- Ce2Fe12P7 (P-6, hexagonal), As dopant on a P site (site 1 of 3), 1 in 14: PBEsol energy of substitution 1.51 eV
- Pt2AgB (P2_1/m, monoclinic), Zn dopant on an Ag site, 1 in 8: PBEsol energy of substitution -0.56 eV
- ScRhGaAl4 (P4/mmm), In substituting for Al, 1 in 16: rev-vdW-DF2 (remark: doubtful: it includes the strain energy of another functional's geometry) energy of substitution 0.77 eV
- cubic perovskite rubidium calcium hydride, Sr dopant on a Ca site, 1 in 8: HSE06 (remark: doubtful: it includes the strain energy of another functional's geometry) energy of substitution 0.33 eV
- In8P5Sb3 (P1), As substituting for Sb (site 1 of 3), 1 in 6: r²SCAN+SOC (remark: doubtful: it includes the strain energy of another functional's geometry) energy of substitution -0.44 eV
- Sr3Ag8In3 (C2/m, monoclinic), Zn dopant on an In site (next to 6 Ag and 2 In), 1 in 6: PBEsol energy of substitution 0.29 eV
- Ga4GeSb2Te (I-42m, tetragonal), Al dopant on a Ga site, 1 in 16: optB88-vdW (remark: doubtful: it includes the strain energy of another functional's geometry) energy of substitution -0.26 eV
- Bi4V2O11 (P-1, triclinic), W dopant on a vanadium site, 1 in 4: r2SCAN (remark: doubtful) energy of substitution 1.79 eV